DFT results

cubic SiSn (space group I2$_{1}$3); r2SCAN+rVV10; DOS within ~0.2 eV of E$_{F}$: 0.350 states/eV per atom
triclinic Ge$_{3}$Se$_{2}$O$_{4}$ (space group P1); HSE06 (remark: doubtful: the cell and its end members may not have kept one structure); mixing energy relative to GeO$_{2}$ and GeSe$_{2}$ in the P3121 structure: 78.91 meV per atom
tetragonal Ni$_{4}$HfMg$_{3}$ (space group P4/mmm), neutral H interstitial defect (H$_{i}$), 32-atom supercell, elemental reference states; LDA (remark: doubtful: it includes the strain energy of another functional's geometry); defect formation enthalpy ΔH$_{f}$: -0.6 eV
tetragonal Rh$_{14}$FeV (space group P4/mmm), neutral Rh vacancy (Vac$_{Rh}$) (site 1 of 5), supercell size: 32 atoms; r²SCAN; DOS within ~0.4 eV of E$_{F}$: 1.121 states/eV per atom; electron spin polarization in an energy window around E$_{F}$: 3.32 %; M$_{tot}$ per cell: 8.884 μ_B; maximum local spin moment: 3.451 μ_B
trigonal SnTe$_{2}$ (space group P$\bar{3}$m1), neutral Te on the Sn site (Te$_{Sn}$), 27-site supercell, μ_Te at the Te-rich limit; PET-MAD-S 1.6 (machine-learned potential) (remark: doubtful: it includes the strain energy of another functional's geometry); defect formation enthalpy ΔH$_{f}$: 0.1 eV
rinneite K$_3$NaFeCl$_6$, Rb-on-K substitution, 1 in 12; sX-LDA; M$_{tot}$ per cell: 16 μ_B; maximum local spin moment: 3.807 μ_B
tetragonal Al$_{6}$GaYN$_{8}$ (space group P$\bar{4}$2m); DD-RSH-CAM; computed maximum gap around the Fermi energy: 4.762 eV; computed HOMO-LUMO gap: 4.762 eV
orthorhombic Au$_{2}$GeSb (space group Pmmn); r2SCAN+SOC; computed bandgap energy: 0.0 eV
monoclinic CaP$_{2}$O$_{4}$H$_{4}$ (space group C2/c), N on the O site (N$_{O}$) (2-fold site), 1-in-16 replacement; DD-RSH-CAM (remark: doubtful); computed maximum gap around the Fermi energy: 5.977 eV
tetragonal Co$_{2}$FeScC (space group P4/mmm), neutral C vacancy (V$_{C}$), supercell size: 30 atoms; r²SCAN (remark: doubtful); average outward breathing displacement of the defect's nearest neighbours: -0.125 Å; largest displacement of a host atom: 0.378 Å
tetragonal WK$_{2}$Cl$_{4}$Br$_{2}$ (space group I4/m); r²SCAN (remark: doubtful: the cells may be in different spin or electronic states, so their differences needn't come from the stated change); DOS within ~0.4 eV of E$_{F}$: 0.820 states/eV per atom
tetragonal ZnAcAsO (space group P4/nmm); PBEsol; ΔE$_{f}$: -1.9 eV atom⁻¹
orthorhombic Ni$_{2}$W (space group Immm), (1 1 0) surface plane, film thickness 6.4 Å; WC (remark: doubtful: it includes the strain energy of another functional's geometry); surface formation energy: 2.9 J/m^2
ZnO (space group Pnma), (001) surface, 5.2 Å film; HSE06; mean nearest-neighbour (NN) spacing: 1.900 Å; slab thickness between the outermost nuclei: 2.405 Å; shortest nearest-neighbor distance: 1.900 Å
cubic Pd$_{13}$Te$_{3}$ (space group Fd$\bar{3}$m), Pb on the Pd site (Pb$_{Pd}$) (next to 10 Pd and 4 Te), 1-in-26 replacement; MN15-L; DOS within ~0.4 eV of E$_{F}$: 0.536 states/eV per atom
CoPt3Ni2Cu2Al8 (space group I4mm); PBEsol; DOS within ~0.4 eV of E$_{F}$: 0.343 states/eV per atom; electron spin polarization in an energy window around E$_{F}$: -1.95 %; maximum local spin moment: 0.662 μ_B; mixing energy relative to Co$_{2}$NiCuAl$_{4}$ and Pt$_{2}$NiCuAl$_{4}$ in the P4mm structure: -0.611 meV per atom
trigonal In$_{2}$Pd$_{3}$PtY$_{2}$ (space group P3m1), Ge on the In site (Ge$_{In}$) (next to 6 Pd), 1-in-8 replacement; N12 (remark: doubtful: it includes the strain energy of another functional's geometry); energy of substitution: -0.1 eV
wolframite-type TaScO$_{4}$ (space group P2/c), Mo on the Ta site (Mo$_{Ta}$), 1-in-4 replacement; GW (G₀W₀@r2SCAN); computed maximum gap around the Fermi energy: 2.350 eV; computed HOMO-LUMO gap: 2.027 eV
In$_{2}$TeS, F on the S site (F$_{S}$) in a sheet, 1-in-9 replacement; r2SCAN+rVV10 (remark: doubtful); M$_{tot}$ per cell: 0.500 μ_B; maximum local spin moment: 0.024 μ_B
tetragonal RuTa$_{5}$ (space group P4/mmm), (1 1 0) surface plane, film thickness 11.3 Å; PET-OMat-S (machine-learned potential); surface formation energy: 2.4 J/m^2
tetragonal Ga$_{4}$AuPt$_{3}$Ba$_{2}$ (space group P$\bar{4}$m2); rMS-RPBEl; DOS within ~0.4 eV of E$_{F}$: 0.538 states/eV per atom
anatase TiO2 (space group I41/amd), (101) surface, 10.5 Å film; r²SCAN; surface formation energy: 0.7 J/m^2 [measured: TiO2 (anatase, I41/amd): mean surface energy 0.74 J/m² (anhydrous surface)]
RhPd5 (space group Cmmm), (010) surface, 11.6 Å film; r²SCAN; mean nearest-neighbour (NN) spacing: 2.720 Å; slab thickness between the outermost nuclei: 9.625 Å; shortest nearest-neighbor distance: 2.714 Å
monoclinic Al$_{2}$Cu$_{2}$Se$_{3}$Te (space group C2), Br on the Se site (Br$_{Se}$) (site 2 of 2), 1-in-12 replacement; r²SCAN; a: 12.68 Å; unit-cell edge length b: 5.775 Å; lattice constant c: 5.691 Å; mean distance between the dopant and its 4 nearest neighbours: 2.706 Å; relative variation of the volume per atom: 1.655 %
monoclinic AlBa$_{2}$Te$_{4}$ (space group P2$_{1}$/m), I on the Te site (I$_{Te}$) (site 1 of 3), 1-in-16 replacement; HSE06 (remark: doubtful: this method may have relaxed the cell to another structure than the given one); energy of substitution: -0.3 eV
trigonal BiF$_{3}$, (0001) surface plane, film thickness 3.6 Å; HLE16; E$_{vac}$ − E$_{VBM}$: 10.2 eV
monoclinic GaZn$_{8}$Mg$_{3}$ (space group Cm), neutral B interstitial defect (B$_{i}$), supercell size: 36 atoms; r²SCAN; DOS within ~0.4 eV of E$_{F}$: 0.261 states/eV per atom
Cd2ZnS2Te (space group Imm2); sX-LDA; computed bandgap energy: 1.0 eV
CrPd3Cu3 (space group P63/m), (0001) surface, 4.4 Å film; HSE06 (remark: not the ground state; doubtful: it includes the strain energy of another functional's geometry); surface formation energy: 1.2 J/m^2
orthorhombic Ge$_{2}$SeTe (space group Pmc2$_{1}$), isolated sheet, 2-layer; rev-vdW-DF2 (remark: doubtful: the cells may differ in a second way, such as a distortion that only some of them made, so their differences needn't come from the stated change); computed E$_{g}$^dir: 0.610 eV
ScPd2Ga (space group Fm-3m); r2SCAN-L; DOS within ~0.2 eV of E$_{F}$: 0.496 states/eV per atom; average electron speed at the Fermi level: 6.180 10⁵ m/s
monoclinic RuSrSi$_{2}$ (space group P2$_{1}$/m), (1 0 0) surface plane, film thickness 9.0 Å; PBEsol; electron work function: 2.5 eV